Calculated properties

| crystal | symmetry | theory | remark | result |
|---|---|---|---|---|
| monoclinic Sr2ZrSnO6 | Pm, monoclinic | PBEsol | without LO-TO splitting | highest Γ-point phonon frequency 744 cm^-1 |
| Heusler Ni2CuSb | - | LDA | - | V/N 12.5 Å³ per atom |